Calculated properties

| formula | system | method | remark | d(O–H) [Å] | shortest O–Al bond length [Å] | O-Al bond length (max) [Å] | O–Al(ads) bond length [Å] | min. donated HB length (H···O) [Å] |
|---|---|---|---|---|---|---|---|---|
| hydroxylated α-Al2O3(0001) surface with 15.3 bridging OH groups per nm² | surface O atom (bonded to H and 2 Al, and to Al of the adsorbate; donating 2 H bonds to O; level with the adsorbate-free surface's top heavy atom; one of 2 alike) beside the adsorbed product of the step O-AlMe(OiPr)* + H2O → O-Al(OH)(OiPr)* + CH4 (earlier: AlMe2(OiPr) monomer binds at O-H and loses Me as CH4), at a coverage of 0.73/nm² | r2SCAN+rVV10 | the product may have lower forms | 0.98 | 1.87 | 1.96 | 2.12 | 2.00 |